DFT results

[B3LYP-D4/C-PCM with no outer waters] [WCl(OH)5]²⁻ anion in water, octahedral, triplet: O-H bond distance (most positive H) = 0.969 Å, vibrational zero-point energy = 168.7 kJ/mol, W coordination number = 6
[B3LYP-D4/C-PCM with no outer waters] aqueous [VF5(OH)]²⁻, octahedral, doublet: O-H bond distance (most positive H) = 0.971 Å, vibrational zero-point energy = 59.4 kJ/mol, V coordination number = 6
[B3LYP-D4/C-PCM with no outer waters] aqueous [WCl2(OH)2(H2O)2], octahedral, triplet: O-H bond distance (most positive H) = 0.973 Å, vibrational zero-point energy = 204.0 kJ/mol, W coordination number = 6
[B3LYP-D4/C-PCM with no outer waters] aqueous [Co(CH2N5)2(OH)(H2O)]⁻, tetrahedral, quartet, ligand bound by 2 ring N; ligand, in any protonation state: 5-aminotetrazolate: O-H bond distance (most positive H) = 0.972 Å, vibrational zero-point energy = 375.0 kJ/mol, Co coordination number = 4